r2SCAN shifted to the HSE06 gap + spin-orbit coupling predicts that TlBiSnS3 (P21/m) has a static refractive index n(0) of 3.81, a high-frequency dielectric constant of 14.5, a 589 nm refractive index of 4.35, an optical birefringence (λ → ∞) of 0.300, a birefringence (λ = 589 nm) of 0.299 and a photon energy at which the direct absorption coefficient reaches 1 μm⁻¹ of 1.08 eV.
HSE predicts that cesium potassium calcium chloride (CsK$_{2}$Ca$_{2}$Cl$_{7}$) (I4/mmm) has a computed bandgap energy of 6.36 eV.
r2SCAN+rVV10 shifted to the HSE06 gap predicts that barium copper tantalum selenide (BaCuTaSe$_{4}$) (P2$_{1}$/m) has a static refractive index n(0) of 2.63, a high-frequency dielectric constant of 6.90, a 589 nm refractive index of 2.99, an optical birefringence (λ → ∞) of 0.181, a birefringence (λ = 589 nm) of 0.252 and a photon energy at which the direct absorption coefficient reaches 1 μm⁻¹ of 2.26 eV.
r²SCAN gives CaInGa$_{6}$ intermetallic (Pmm2) (remark: metallic, and in good metals electrons carry most of the heat) a B/G ratio of 2.86, a longitudinal speed of sound of 3.67 km/s, a transverse speed of sound of 1.79 km/s, a Debye-averaged speed of sound of 2.01 km/s, a Debye temperature of 219 K and a κ$_{min}$ of 0.54 W/(m·K).
r²SCAN gives Y$_{2}$Ni$_{2}$Pt$_{5}$Al intermetallic (P4/mbm) a computed band gap with SOC of 0.00 eV.
r2SCAN+rVV10 predicts that cesium silver iodide (Cs$_{2}$AgI$_{3}$) (Pnma) has a ⟨q$_{Bader}$⟩(Cs) of 0.81 e, a ⟨q$_{Bader}$⟩(Ag) of 0.30 e and a ⟨q$_{Bader}$⟩(I) of -0.64 e.
r²SCAN predicts that bismuth niobium oxide (Bi$_{6}$NbO$_{12}$) (R$\bar{3}$) has a Bi 6s orbital occupancy per atom of 1.7, a Bi 6s-band center vs. E$_{F}$ (occupied states) of -7.97 eV, a Bi 6p orbital occupancy per atom of 1.3, a Bi 6p-band center vs. E$_{F}$ (occupied states) of -3.57 eV, a Nb 4d orbital occupancy per atom of 2.5 and a Nb 4d-band center vs. E$_{F}$ (occupied states) of -3.69 eV.
r2SCAN+rVV10 gives As$_{2}$S$_{3}$O$_{12}$ (P2$_{1}$/c) a b-axis hole mass m$_{h}$,b of 3.2 mₑ, a hole eff. mass (18° from a) of 12 mₑ and an effective mass of holes at 18° to the ab-plane normal of 13 mₑ.